crystal	space group	case	method	result
TiSe2	-	Sb dopant on a Ti site in a sheet, under +3% of biaxial strain in its plane, 25% Sb	GGA-PBE	DOS within ~0.4 eV of EF 0.363 states/eV per atom
Ru2GeSi	P4/mmm	Ga substituting for Ge, 1 in 8	r²SCAN	DOS within ~0.4 eV of EF 0.167 states/eV per atom
tetragonal PtFe6Si	P4/mmm	-	r²SCAN	DOS within ~0.4 eV of EF 0.677 states/eV per atom; spin polarization ratio near the Fermi energy -52.13 %; maximum atom-resolved spin moment 2.955 μB
bct In	-	-	AM05	DOS within ~0.4 eV of EF 0.457 states/eV per atom